At the PBEsol on r2SCAN+rVV10 geometries level, rutile TiO2 with 2 Dy for Ti and 1 O vacancy in 12 formula units (lowest arrangement found, stress-free, space group P1, the ideal rutile cell's axes a ≤ b) (remark: not checked against measurements; the rutile cell is partly reconstructed; the rutile cell can't hold a distortion that may lower it) shows a mean Born effective charge of Dy along a of 4.17 e, a mean Born effective charge of Dy along b of 4.09 e, a mean Born effective charge of Dy along c of 4.89 e, a mean Born effective charge of Ti along a of 5.35 e, a mean Born effective charge of Ti along b of 5.41 e and a mean Born effective charge of Ti along c of 6.20 e.
At the r2SCAN+rVV10 level, m-phase HfO2 (P21/c) with a silicon content of 6.25% of all cations (-3% biaxial strain relative to the polar phase's (111) plane, lowest-energy orientation for this phase, one Hf30Si2O64 SQS cell) (remark: not checked against measurements; the monoclinic phase is strongly distorted) shows a shortest edge of the pseudocubic cell of 4.980 Å, a middle edge of the pseudocubic cell of 5.110 Å and a longest edge of the pseudocubic cell of 5.322 Å.